DFT results

Task: estimate the r²SCAN+rVV10 result for a ferroelectric Pca2_1 ZrO2(001) film sandwiched between Ti-terminated TiN(111) electrodes under short-circuit conditions (8 cation planes thick, rock-salt TiN strained to fit the film, abrupt single-domain model, polarization counted from cubic fluorite, with 1/2 F added for each outermost cation at its top interface, polarized away from the top interface, planes counted from the interface that the polarization points away from) (remark: not checked against measurements).
Answer: cation ⟨q_Bader⟩ in cation layer 7 2.63 e and cation ⟨q_Bader⟩ in cation layer 8 1.90 e